With PBEsol+DMFT, we obtain for cubic Sc2RuAu (Fm-3m) a largest lasting magnetic moment of any d shell in the paramagnetic regime of 0.078 μ_B, a highest instantaneous on-site magnetic moment of the d electrons of 1.442 μ_B and a ratio of the quasiparticle effective mass to the band mass of 1.052.